Task: estimate the r2SCAN meta-GGA result for Li2RhGa (space group F-43m).
Answer: enthalpy of formation -0.49 eV/atom

Task: estimate the DFT (PBEsol) result for Sn2SiGeO8 (space group Cmmm).
Answer: atomic volume 10.3 Å3/atom